With r2SCAN, we obtain for orthorhombic NiVOSeBr (Pmmn) an energy of formation of -1.29 eV per atom. With SCAN, we obtain for IrMo2O6 (P42/mnm) an energy of formation of -1.72 eV per atom. Calculations on trigonal Pt2Ga2Al (P3m1) with r2SCAN yield an energy of formation of -0.79 eV per atom. With r2SCAN+rVV10, we obtain for rhombohedral AgTe3 (R-3m) an energy of formation of 0.04 eV per atom. Calculations on orthorhombic AgSn2SbTe2Se2 (Cmmm) with r2SCAN+rVV10 yield an energy of formation of -0.24 eV per atom. Calculations on tetragonal WB with r2SCAN yield an energy of formation of -0.38 eV per atom. In experiments on it, the formation enthalpy is -63 kJ/mol (α, tetragonal Bg α-MoB-type, 298 K). With HSE06, we obtain for SrMgPF (P4/nmm) an energy of formation of -2.18 eV per atom. Calculations on tetragonal YC2 with r2SCAN yield an energy of formation of -0.35 eV per atom. As measured, it has a formation enthalpy of -26 kcal/mol (298.15 K).